Calculated properties

With r2SCAN, we obtain for LaZn2GaGe in P4/nmm a resistivity × MFP, worst axis of 69.5 ×10⁻¹⁶ Ω m².

With r2SCAN, we obtain for CrNi14Ge in P4/mmm a resistivity × MFP, worst axis of 14.2 ×10⁻¹⁶ Ω m² and a transport spin polarization of 16 %.

Calculations on La4SnBiSe2 in P2/m with r2SCAN+rVV10 yield a resistivity × MFP, worst axis of 33.3 ×10⁻¹⁶ Ω m².

With r2SCAN, we obtain for BaNiPdGa in R3m a resistivity × MFP, worst axis of 52.6 ×10⁻¹⁶ Ω m².